{"formula": "a-Si3N4 with 4.3 NH2/nm² and 4.3 NH/nm²", "case": "tricarbonyl(2,3-dimethylbutadiene)ruthenium adsorbed on a full inhibitor layer of acetic acid (bound by AcOH + NH2* → C2H3O2* + NH3; 4.3 per nm²), less one molecule per cell,, in-plane cell area 1.16 nm²", "xc": "optB88-vdW//r2SCAN+rVV10", "remark": "not checked against measurements; one patch of a glass that a learned potential made; the slab has a lower form", "molecular adsorption energy, E(surface + molecule) − E(surface) − E(molecule) [eV]": -0.95}
{"formula": "methylated amorphous SiO2 with 2.8 Si-CH3/nm² and 1.4 OH/nm² (model of SiOCH)", "case": "tricarbonyl(trimethylenemethane)ruthenium adsorbed on a full inhibitor layer of acetic acid (bound by AcOH + OH* → C2H3O2* + H2O; 0.7 per nm²), in-plane cell area 1.45 nm²", "xc": "HSE06-D3(BJ)//r2SCAN+rVV10", "remark": "not checked against measurements; one patch of a glass that a learned potential made; the slab may have a lower form", "molecular adsorption energy, E(surface + molecule) − E(surface) − E(molecule) [eV]": -0.59}
{"formula": "bare C54-TiSi2(001)", "case": "bis(tert-butylimido)bis(dimethylamido)molybdenum adsorbed, 1.57 nm² cell", "xc": "optB88-vdW//r2SCAN+rVV10", "remark": "not checked against measurements; includes a rearrangement of the surface; the adsorbed molecule has a nearly broken bond; the slab has a lower form", "molecular adsorption energy, E(surface + molecule) − E(surface) − E(molecule) [eV]": -3.62}
{"formula": "dimerized (100) face of Si0.5Ge0.5 (2×1 reconstruction, every dimer atom singly H-terminated)", "case": "SiHCl3 adsorbed, in-plane cell area 1.22 nm²", "xc": "rev-vdW-DF2//r2SCAN+rVV10", "remark": "not checked against measurements; one random arrangement of the alloy", "molecular adsorption energy, E(surface + molecule) − E(surface) − E(molecule) [eV]": -0.31}
{"formula": "clean (111) facet of Cu", "case": "(cyclopentadienyl)tris(dimethylamido)hafnium adsorbed, in-plane cell area 0.88 nm²", "xc": "rev-vdW-DF2//r2SCAN+rVV10", "remark": "this method missed its lab check on desorption; crowded by its periodic images", "molecular adsorption energy, E(surface + molecule) − E(surface) − E(molecule) [eV]": -0.80}
{"formula": "clean (0001) facet of Ru", "case": "RuO4 adsorbed on a full inhibitor layer of aniline (bound by aniline → C6H6N* + ½ H2; 1.9 per nm²), in-plane cell area 1.57 nm²", "xc": "optB88-vdW//r2SCAN+rVV10", "remark": "not checked against measurements", "molecular adsorption energy, E(surface + molecule) − E(surface) − E(molecule) [eV]": -4.22}
{"formula": "amorphous Al2O3 with 7.2 OH per nm²", "case": "WF6 adsorbed on a full inhibitor layer of bis(dimethylamino)dimethylsilane (bound by SiMe2(NMe2)2 + H* → SiC4H12N* + C2H7N; 1.8 per nm²), 1.11 nm² cell", "xc": "r2SCAN+rVV10", "remark": "not checked against measurements; one patch of a glass that a learned potential made; the slab has a lower form", "molecular adsorption energy, E(surface + molecule) − E(surface) − E(molecule) [eV]": -0.39}
{"formula": "clean (111) facet of Ir", "case": "MoOCl4 adsorbed, in-plane cell area 1.02 nm²", "xc": "RPBE//r2SCAN+rVV10", "remark": "not checked against measurements; a lower, reacted state exists; the adsorbed molecule has a nearly broken bond", "molecular adsorption energy, E(surface + molecule) − E(surface) − E(molecule) [eV]": -0.69}
{"formula": "Si(100)-(2×1), with one H on each dimer atom", "case": "MoO2Cl2 adsorbed, 1.18 nm² cell", "xc": "optB88-vdW//r2SCAN+rVV10", "remark": "not checked against measurements; a lower, reacted state exists", "molecular adsorption energy, E(surface + molecule) − E(surface) − E(molecule) [eV]": -0.53}
{"formula": "clean (110) facet of Mo", "case": "bis(cyclopentadienyl)dihydridomolybdenum adsorbed on a full inhibitor layer of aniline (bound by aniline → C6H6N* + ½ H2; 2.6 per nm²), less one molecule per cell,, in-plane cell area 1.54 nm²", "xc": "optB88-vdW//r2SCAN+rVV10", "remark": "not checked against measurements", "molecular adsorption energy, E(surface + molecule) − E(surface) − E(molecule) [eV]": -2.09}
{"formula": "clean (110) facet of W", "case": "tetrakis(dimethylamido)hafnium adsorbed on a full inhibitor layer of benzenethiol (bound by PhSH → C6H5* + S* + ½ H2; 2.0 per nm²), in-plane cell area 1.48 nm²", "xc": "r2SCAN+rVV10", "remark": "not checked against measurements", "molecular adsorption energy, E(surface + molecule) − E(surface) − E(molecule) [eV]": -1.01}
{"formula": "amorphous HfO2 surface bearing 6.7 OH groups per nm²", "case": "trimethoxy(phenyl)silane adsorbed, in-plane cell area 1.19 nm²", "xc": "optB88-vdW//r2SCAN+rVV10", "remark": "not checked against measurements; includes a surface proton's move; one patch of a glass that a learned potential made", "molecular adsorption energy, E(surface + molecule) − E(surface) − E(molecule) [eV]": -1.63}
{"formula": "bare Ge(100), with buckled dimers (p(2×2))", "case": "GeH4 adsorbed, 1.28 nm² cell", "xc": "rev-vdW-DF2//r2SCAN+rVV10", "remark": "this method missed its lab check on desorption", "molecular adsorption energy, E(surface + molecule) − E(surface) − E(molecule) [eV]": -0.29}
{"formula": "amorphous TiO2 surface bearing 4.1 OH groups per nm²", "case": "MoO2Cl2 adsorbed on a full inhibitor layer of ethanol (bound by EtOH + OH* → C2H5O* + H2O; 4.1 per nm²), less one molecule per cell,, in-plane cell area 1.46 nm²", "xc": "rev-vdW-DF2//r2SCAN+rVV10", "remark": "not checked against measurements; one patch of a glass that a learned potential made", "molecular adsorption energy, E(surface + molecule) − E(surface) − E(molecule) [eV]": -1.20}
{"formula": "bare (100) face of TiN", "case": "MoCl5 adsorbed on a full inhibitor layer of butylphosphonic acid (bound by BuPO3H2 → PC4H10O3* + ½ H2; 5.6 per nm²), less one molecule per cell,, in-plane cell area 1.78 nm²", "xc": "rev-vdW-DF2//r2SCAN+rVV10", "remark": "not checked against measurements; the adsorbed precursor is ionized, so this holds only at about one per cell", "molecular adsorption energy, E(surface + molecule) − E(surface) − E(molecule) [eV]": -1.26}
{"formula": "Cu2O(100) with 5.6 bridging OH per nm² (a model of copper's native oxide)", "case": "(2,4-dimethylpentadienyl)(ethylcyclopentadienyl)ruthenium adsorbed, 1.43 nm² cell", "xc": "HSE06-D3(BJ)//r2SCAN+rVV10", "remark": "not checked against measurements; crowded by its periodic images", "molecular adsorption energy, E(surface + molecule) − E(surface) − E(molecule) [eV]": -1.26}
{"formula": "OH-terminated disordered RuO2 layer on Ru(0001) at 3.8 OH/nm², modelling native ruthenium oxide", "case": "tricarbonyl(trimethylenemethane)ruthenium adsorbed on a full inhibitor layer of aniline (bound by aniline + OH* → C6H6N* + H2O; 3.8 per nm²), less one molecule per cell,, in-plane cell area 1.57 nm²", "xc": "r2SCAN+rVV10", "remark": "not checked against measurements; one patch of a glass that a learned potential made", "molecular adsorption energy, E(surface + molecule) − E(surface) − E(molecule) [eV]": -0.92}
{"formula": "bare cubic TaN(100), distorted", "case": "butylphosphonic acid adsorbed, 1.54 nm² cell", "xc": "RPBE//r2SCAN+rVV10", "remark": "not checked against measurements; a structure isn't fully relaxed; its electronic state is in doubt; the adsorbed molecule has all but reacted; the ideal slab's distortion is peculiar to this cell", "molecular adsorption energy, E(surface + molecule) − E(surface) − E(molecule) [eV]": -1.00}
{"formula": "clean (111) facet of Pt", "case": "MoCl5 adsorbed on a full inhibitor layer of ethanol (bound by EtOH → C2H5O* + ½ H2; 4.2 per nm²), in-plane cell area 1.67 nm²", "xc": "rev-vdW-DF2//r2SCAN+rVV10", "remark": "not checked against measurements; the reference layer relaxed to a lower form", "molecular adsorption energy, E(surface + molecule) − E(surface) − E(molecule) [eV]": -0.79}